DFT results

compound & symmetry & system & theory & remark & result \\
\hline
HgInAs & C2/m & - & GGA-PBEsol & - & mean distance between the arsenic site and the 8 closest atoms 3.035 Å \\
BeZnSe$_2$ & Pm & - & HSE & - & density ρ 4.838 g/cm³; average nearest-neighbour interatomic distance 2.308 Å \\
MgSnPSb & I212121 & - & PET-OMat-S (machine-learned potential) & - & bulk modulus B$_0$ 42 GPa \\
Sr3CdSb2O9 & P-3m1 & on the lattice of Sr3ZnSb2O9 & HSE & - & theoretical band gap 2.70 eV \\
Ru$_4$Al$_5$Ge & Cmmm & - & r²SCAN & - & atomic volume 13.5 Å³/atom \\
Zr$_6$AuSn & Pm-3 & - & AM05 & - & formation energy per atom -0.42 eV/atom \\
ordered Al$_{0.5}$In$_{0.5}$S & R3m & in the ScInS$_2$ lattice & TPSSh & doubtful: a control may not isolate what it is meant to, or may not be quite as described & theoretical band gap 0.64 eV \\
Cs$_2$Ag$_2$ZrSe$_4$ & P1 & - & HSE & - & theoretical band gap 2.10 eV \\
GaPbBi$_2$ & Fm-3m & - & HSE12s+SOC & - & minimum optical phonon frequency ω$_{min}$ at the Γ point (imaginary modes negative) 45.73 1/cm \\
Y$_5$Ti$_3$N$_8$ & R-3m & ordered C2/m structure with 50% unlike-atom pairs & PBEsol+DMFT & - & largest persistent d-electron local moment in the paramagnet 0.088 μB; largest instantaneous d-electron local moment 1.360 μB; m*/m$_{band}$ 1.124 \\
Mn$_2$AlGaN & P4/mmm & - & GGA-PBEsol & - & elastic stiffness c33 274.8 GPa; elastic stiffness c44 46.52 GPa; maximum spin magnetic moment on a single atom 2.287 μB; magneto-crystalline anisotropy energy per atom (positive values indicate an easy axis) 0.163 meV per atom; MCA energy density (+ easy axis, − easy plane) 2.267 MJ/m³; atomic orbital magnetic moment (most magnetic element) 0.003 μB \\
Li$_2$CaPbCl$_6$ & R3 & - & r²SCAN-L & - & m$_e$* 1.21 m0 \\